At the DFT-PBE level, In2ScSbSe3Te3 (space group Imm2) (remark: doubtful: it includes the strain energy of another functional's geometry) shows an alloy formation enthalpy from the Imm2 parent compounds In2Sb2Se3Te3 and In2Sc2Se3Te3 of 21.75 meV atom⁻¹.